{"formula": "clean (0001) surface of ruthenium", "case": "reaction Ru(dmbd)(CO)3 → C9H9O3Ru* + H* (by C-H scission; Ru(dmbd)(CO)3 = tricarbonyl(2,3-dimethylbutadiene)ruthenium) at a full inhibitor layer of butanal (bound by butanal → C4H7O* + ½ H2; 3.8 per nm²), 1.57 nm² cell, gas at 10 Pa", "xc": "transition-state theory on rev-vdW-DF2//r2SCAN+rVV10", "remark": "not checked against measurements; a product has no bond to the surface, and might desorb; an unconfirmed saddle; assumes that the H is carried off; the inhibitors move aside, over an unknown barrier; with estimated vibrations", "log10 of the net rate per site in s⁻¹ at 150 °C, for this reaction in the absence of competing ones": -16.2, "log10 of the net rate per site in s⁻¹ at 250 °C, for this reaction in the absence of competing ones": -13.7, "log10 of the net rate per site in s⁻¹ at 350 °C, for this reaction in the absence of competing ones": -11.9}
{"formula": "α-gallium oxide", "case": "Sn atom occupying a Ga lattice site, charge +1, no free-carrier scattering, 1e20 defects/cm³, averaged over directions", "xc": "HSE06 (partly with r2SCAN force constants) + T-matrix and Boltzmann transport", "remark": "the same calculation in r2SCAN missed its lab check on dopants that give free carriers", "lattice thermal conductivity at 300 K with defect scattering from the mass difference only [W/m-K]": 14.2}
{"formula": "a fault with a vector of about [0.44 -0.38 0.5], which began as the Al-rich antiphase boundary on (2 1 0) with displacement vector 1/2[1 -1 1] in CsCl-type RhAl", "xc": "PBEsol", "remark": "not checked against measurements; it slid to another displacement vector as it relaxed", "antiphase boundary energy at the chemical potential of elemental Al [J/m²]": 0.684}
{"formula": "clean (111) surface of copper", "case": "isopropoxodimethylaluminium adsorbed on a full inhibitor layer of acetic acid (bound by AcOH → C2H3O2* + ½ H2; 6.7 per nm²), less one molecule per cell,, 1.48 nm² cell, gas at 10 Pa", "xc": "transition-state theory on rev-vdW-DF2//r2SCAN+rVV10", "remark": "not checked against measurements; with estimated vibrations", "log10 θeq of the intact molecule at 250 °C, neglecting reactions": -5.2}
{"formula": "reactant complex of the gas-phase oxygen transfer MoOCl3 + CO → MoCl3 + CO2", "case": "doublet", "xc": "PW6B95-D3(BJ)//ωB97X-D3(BJ)", "remark": "not checked against measurements", "enthalpy relative to the separated reactants at 298 K [kJ mol⁻¹]": -45.3}
{"formula": "the reaction CH2C(CH)CH2* → CH2C(C)CH2* + H* on Al-terminated RuAl(100)", "xc": "r2SCAN+rVV10//rev-vdW-DF2", "remark": "the same calculation in rev-vdW-DF2 missed its lab check; the barrier may be too low, as DFT didn't follow the whole path", "reaction barrier measured from the adsorbed reactant [eV]": 1.29}
{"formula": "PH3 on mono-H-terminated Si(100)-(2×1), both dimer atoms carrying one H each", "case": "coverage 0.85 per nm², intact", "xc": "r2SCAN+rVV10", "remark": "not checked against measurements", "energy of adsorption, negative when adsorption is favorable [eV]": -0.20}
{"formula": "reactant complex (RC) for Al(CH3)3 + (CH3)3CNH2 → Al((CH3)3CNH)(CH3)2 + CH4 (protolysis, gas phase)", "case": "singlet", "xc": "ωB97X-D3(BJ)", "Al-C bond length (bond that breaks during the reaction) [Å]": 1.98, "Mayer bond order of the reaction's scissile Al–C bond": 1.02, "H-N bond length (bond that breaks during the reaction) [Å]": 1.02, "Mayer bond order of the reaction's scissile H–N bond": 0.95, "Al–N separation for the bond created by the reaction [Å]": 2.08, "Al-N MBO (bond formed on reaction)": 0.47}
{"formula": "aqueous cleavage of the Si-N bond of Si(OH)3-N(SiH3)2 (a cluster model of silicon nitride) by NH2OH (by its O)", "case": "3 further explicit waters, etchant at 1 mol/L, associative path", "xc": "r2SCAN-D4/SMD//B3LYP-D4", "remark": "this method missed its lab check; the change with temperature is unreliable; ωB97M-V's Si-N barriers are far below those from measured etch rates", "log10 of the Eyring rate constant per bond (s⁻¹) at 80 °C and 1 M etchant": 0.9}
{"formula": "otherwise H-passivated 4H-SiC(0001) surface with bilayer-high steps", "case": "reaction SiCl3CH3(g) → SiCl2CH3* + Cl* (dissociative adsorption; SiCl2CH3 goes to the C atom and Cl to the Si atom) at an atom of a step's edge and the lower terrace's nearest (bare C and bare Si), 2.62 nm² cell", "xc": "r2SCAN+rVV10", "d(Si-C) of the new bond, product [Å]": 1.96, "d(Cl-Si) of the new bond, product [Å]": 2.06}
{"formula": "a-GaZnO (Ga:Zn = 1:2)", "case": "O atom (bonded to 1 Ga and 3 Zn at 1.88 to 2.18 Å), defect-free, quenched sample 1", "xc": "HSE06 on r2SCAN geometries", "remark": "such values missed their lab check; a learned potential made the glass", "¹⁷O NMR quadrupolar coupling parameter C_Q [MHz]": -2.46}
{"formula": "zinc blende GaN doped with 16.7% Er on the cation sites", "case": "stress-free, one quasi-random Ga40Er8N48 cell", "xc": "PBEsol", "remark": "not checked against measurements", "lattice constant a [Å]": 4.610}